[HSE06] baddeleyite (ZrO₂), substitutional tellurium impurity at the oxygen site (TeO), charge -1, spin 1/2, on the O site with 3 Zr at a mean 2.09 Å, about C1 symmetry, nucleus: Zr with 7 O at 2.06 to 2.26 Å, 3.22 Å from the atom with the most spin (remark: hardly checked against measurements for such a metal; much of the isotropic part may be the PAW potential's error; the isotropic part is numerically unsure by about 3 MHz; the orbital term is left out, and may be large; the isotropic part lacks core polarization): ⁹¹Zr isotropic hyperfine coupling constant = 6.70 MHz